rev-vdW-DF2 gives the reaction Pt(cyclo[CCHCHCHCH])(CH3)3* → Pt(CH3)3* + cyclo[CCHCHCHCH]* on Si-terminated PtSi(011) (axes b < a < c) (remark: this method puts whole depositions too far uphill) a reaction energy with each species adsorbed separately of -0.49 eV.

r2SCAN+rVV10 predicts that a single Au atom adsorbed at an A-type, square-microfaceted step of Co(0001) (remark: this method missed its lab check on metal adatoms) has an adsorption energy at the step foot, relative to the free atom (negative = bound) of -4.205 eV.

r2SCAN+rVV10//rev-vdW-DF2 gives the reaction Ir(cyclo[CCH2CH2CHCHCH2CH2CH])(EtCp)* → Ir(EtCp)* + cyclo[CCH2CH2CHCHCH2CH2CH]* on Si-terminated IrSi(011) (axes b < a < c) (remark: this method puts whole depositions too far uphill) a reaction energy with each species adsorbed separately of -1.15 eV.

r2SCAN gives Ti_Al in copper dialuminide [No. 140] (θ phase structure, 96-site supercell) (remark: leaves out electrons at density maxima between the atoms) a partial charge on titanium from Bader analysis of 1.12 e.